Q: What does r²SCAN give for a neutral Ag-on-In antisite defect (Ag_In) in Y₃IrPtAgIn₃ (P3) (27-atom supercell)?
A: The mean outward NN displacement Δr around the defect is 0.027 Å and the displacement d_max of the most displaced host atom is 0.097 Å.

Task: estimate the r²SCAN result for a neutral Pt-on-Ru antisite defect (Pt_Ru) in HfRuPtSi₂ (I4̄m2) (45-atom supercell).
Answer: mean outward NN displacement Δr around the defect 0.068 Å and displacement d_max of the most displaced host atom 0.068 Å

Q: What does r²SCAN give for a neutral Cu vacancy (V_Cu) (next to 8 Cu and 2 Zn) in YCu₁₁Zn (P1̄) (26-atom supercell)?
A: The mean outward NN displacement Δr around the defect is -0.045 Å and the displacement d_max of the most displaced host atom is 0.154 Å.

Q: What does r²SCAN give for a neutral Al vacancy (V_Al) in Ag₇Al (Fm3̄m) (32-atom supercell)?
A: The mean outward NN displacement Δr around the defect is -0.012 Å and the displacement d_max of the most displaced host atom is 0.012 Å.